Calculations on Mn(H₂PO₄)₂·2H₂O(011) surface [P2₁/c] (terminated by half a plane of H₄O₂, with O, PO, H, HO, O, half a plane of H₄O₂ and H beneath, from the bulk band edges) with HSE06 yield a CBM depth below vacuum of 0.4 eV.
Calculations on hexagonal GeSb₂Te₄(101̄4) surface [R3̄m] (terminated by half a plane of Ge, with Te beneath, from the bulk band edges) with r2SCAN+rVV10 yield a CBM depth below vacuum of 4.2 eV.
With HSE06, we obtain for the (012) surface of Sb8Se9S3 [P-1] (ending in SeS over 4 Sb, from the bulk band edges) a CBM depth below vacuum of 4.1 eV.
With HSE06, we obtain for BaY₂Si₂O₇F₂(103̄) surface [P1̄] (terminated by half a plane of O, with half a plane of O and F beneath, from the bulk band edges) a CBM depth below vacuum of 1.2 eV.
Calculations on a (001) slab of karrooite (MgTi₂O₅) (terminated by half a plane of MgO, with O beneath, from the bulk band edges) with HSE06 yield a CBM depth below vacuum of 2.6 eV.
Calculations on ordered Ge₀.₇₅Si₀.₂₅(101) surface [P4̄m2] (terminated by 2 Ge, with GeSi beneath, from the bulk band edges) with r2SCAN yield a CBM depth below vacuum of 4.4 eV.
With HSE06, we obtain for MnPS₃(011) surface [C2/m] (terminated by half a plane of S, with half a plane of S, MnP, half a plane of S and 2 S beneath, from the bulk band edges) a CBM depth below vacuum of 3.5 eV.
Calculations on the (010) surface of AgCu2PS4 [Pmn21] (ending in 2 S over 2 Cu, from the bulk band edges) with r2SCAN yield a CBM depth below vacuum of 3.8 eV.